Computed values

Formula	Space group	System	Functional	E_form [eV]
trigonal CuHf6N4	P-3m1	neutral vacant N site (Va_N), N-rich	r²SCAN	3.53
orthorhombic Ba2InSe5Y	Cmc2_1	neutral vacant Se site (Va_Se), Se-rich	r²SCANh	2.11
hexagonal Ga2Pd3Y	P6/mmm	neutral vacant Ga site (Va_Ga), Ga-rich	r²SCAN	1.31
Th2S3-type O3Ti2	Pnma	neutral vacant Ti site (Va_Ti), Ti-rich	r²SCAN+U	3.16
cubic Ag3TaTe4	P-43m	neutral vacant Ag site (Va_Ag), Ag-rich	r²SCAN	0.82
tetragonal Ag8Al4Na	I4/mmm	neutral vacant Al site (Va_Al), Al-rich	r²SCAN	1.09
La8Ge3Te4S	R-3m	neutral Te vacancy, Te-rich	r²SCAN+rVV10	4.59
rhombohedral Co8Fe4Ga3Si	R-3m	neutral vacant Co site (Va_Co), Co-rich	r²SCAN	1.35